{"formula": "CuFe₇C₂", "sg": "P4/mmm, no. 123", "xc": "AM05", "remark": "doubtful: it includes the strain energy of another functional's geometry", "formation enthalpy [eV/atom]": 0.18}